r²SCAN+rVV10 with HSE06 band edges run on P-3m1 CaMg2Bi2(0001) on P21/c Ca3WO6(001) finished: valence band discontinuity ΔE_v (positive if higher in CaMg2Bi2) = 4.73 eV, conduction band discontinuity ΔE_c (positive if higher in CaMg2Bi2) = 0.684 eV
r²SCAN+rVV10 run on CuAlS2(101)/hexagonal MoTe2(0001) interface finished: separation work = 0.256 J m⁻², shortest interatomic distance across the interface = 3.36 Å, interface dipole barrier = 0.0911 eV